According to DFT-r2SCAN, the (100) face of ThZn4 (I4/mmm, #139) (6.3 Å film) has a density of states within about 0.2 eV of the Fermi energy of 0.859 states/eV per atom.
According to r2SCAN+D3(BJ), an isolated sheet of Hf3Zr2S9Te (Cm, #8) (1 layer) has a cleaving energy of 0.30 J/m².